DFT results

| Compound | Space group | Theory | Result | lab value |
|---|---|---|---|---|
| TaVP | Pnma | r2SCAN | computed band gap 0.0 eV | - |
| titanium tin carbide MAX phase | - | r2SCAN | bulk modulus B 146 GPa | bulk modulus 152 GPa (MAX phase) |